| formula | space group | theory | magnetization M [Bohr magnetons per atom] |
|---|---|---|---|
| Co6BGa2 | P-62m | DFT (PBEsol) | 0.69 |